Task: estimate the r2SCAN on HSE06 geometries result for a pair made of antisite Zn on the Ga sublattice and a Mg atom occupying a Zn lattice site (ZnGa–MgZn) in indium gallium zinc oxide (InGaZnO$_4$) (P2/m) (Ga and Zn ordered in rows, charge 0, spin 1/2, about C1 symmetry, nucleus: O with 1 Ga at 1.89 Å, 2 Zn at 1.99 Å and 1 Mg at 2.10 Å, 2.81 Å from the atom with the most spin).
Answer: oxygen-17 quadrupole coupling constant (QCC) 4.20 MHz and atomic spin population (Voronoi partitioning) 0.030 electrons

Task: estimate the HSE06-D3(BJ)//r2SCAN+rVV10 result for the etch step (*O)3Ti(OH) + HF(g) → (*O)3TiF + H2O(g) (HF replacing OH; Ti in place of the reacting Si atom) on α-cristobalite SiO$_2$(101) at a single-silanol coverage of 4.9 groups/nm² (lateral cell size: 1.63 nm²) (remark: r2SCAN+rVV10 missed its lab check on barriers; a higher saddle may lie on the way; the saddle covers only a later part of the step).
Answer: ΔE‡ relative to the initial state of the path 0.08 eV, ΔE‡ measured from the separated reactants -0.88 eV and overall activation energy (maximum energy rise from any state to any later state, desorption included) 0.68 eV